DFT results

protolytic ligand substitution of AlF3(g) with CH3CH(CH3)OH(g) that produces Al(CH3CH(CH3)O)F2(g) and releases HF(g) | ωB97X-D3(BJ) | Al-O distance (new bond, first product) 1.67 angstrom | BO_Mayer(Al–O) of the new bond in product 1 1.24 | partial atomic charge (Hirshfeld) on Al in product 1 0.77 e | H-F distance (new bond, second product) 0.93 angstrom | H–F Mayer bond order in the second product (new bond) 0.97
the gas-phase protolysis AlCl3 + CH3OH → Al(CH3O)Cl2 + HCl | ωB97X-D3(BJ) | Al-O distance (new bond, first product) 1.67 angstrom | BO_Mayer(Al–O) of the new bond in product 1 1.25 | partial atomic charge (Hirshfeld) on Al in product 1 0.60 e | H-Cl distance (new bond, second product) 1.28 angstrom | H–Cl Mayer bond order in the second product (new bond) 0.99
intermediate of the gas-phase reaction Al(CH3CH(CH3)O)(CH3)2 + Si(NH2)(OSiH3)3 → Al(CH3)2(NH2) + Si(OSiH3)3(OCH(CH3)2), singlet, with both the old and the new bonds; second reactant: a molecular model of an amino group on oxide; surface modeled: silicon oxynitride | ωB97X-D3(BJ) | Al–O distance (bond broken in the reaction) 1.89 angstrom | MBO of the Al–O bond that breaks in the reaction 0.54 | Si–N distance (bond broken in the reaction) 1.94 angstrom | MBO of the Si–N bond that breaks in the reaction 0.93 | Al–N separation for the bond created by the reaction 1.91 angstrom | Mayer bond order (MBO) of the Al–N bond created during the reaction 0.72
gaseous Al(OMe)⁺, doublet, cation of: methoxoaluminium | ωB97X-D3(BJ) | internuclear separation R(Al–O) 1.597 angstrom
the gas-phase reaction Al(CH3CH(CH3)O)(CH3)2 + HOSiH2OSiH2OH → Al(OSiH2OSiH2OH)(CH3)2 + CH3CH(CH3)OH, second reactant: a molecular model of a pair of neighbouring silanols; surface modeled: silica | ωB97X-D3(BJ) (remark: the new group bends back onto the metal, which a surface may not allow) | Al-O distance (new bond, first product) 1.75 angstrom | BO_Mayer(Al–O) of the new bond in product 1 0.94 | partial atomic charge (Hirshfeld) on Al in product 1 0.52 e
gas-phase reaction Al(CH3CH(CH3)O)(CH3)2 + cyclo[OSiH2OSiH2] → Al(OSiH2OSiH2OCH(CH3)2)(CH3)2, second reactant: a molecular model of a siloxane ring of two Si; surface modeled: silica | ωB97X-D3(BJ) (remark: the new group bends back onto the metal, which a surface may not allow; the bond is only partly broken in the product) | r(Al···O) in the product (cleaved bond) 1.98 angstrom | Mayer bond order of the broken Al-O bond in the product 0.42 | distance between the newly bonded Al and O atoms in the product 1.75 angstrom | Al–O Mayer bond order in the product (new bond) 0.95 | distance between the newly bonded Si and O atoms in the product 1.69 angstrom | Si–O Mayer bond order in the product (new bond) 0.88
the reactant complex of the gas-phase ligand exchange Al(CH3CH(CH3)O)(CH3)2 + AlCl3 → Al(CH3)2Cl + Al(CH3CH(CH3)O)Cl2, singlet | ωB97X-D3(BJ) | Al–O separation for the bond created by the reaction 3.75 angstrom | Mayer bond order (MBO) of the Al–O bond created during the reaction 0.00
the reactant complex of the gas-phase ligand exchange Pt(acac)2 + Al(CH3)3 → Pt(acac)(CH3) + Al(acac)(CH3)2, singlet; acac: acetylacetonate | ωB97X-D3(BJ) | Al–O separation for the bond created by the reaction 2.04 angstrom | Mayer bond order (MBO) of the Al–O bond created during the reaction 0.34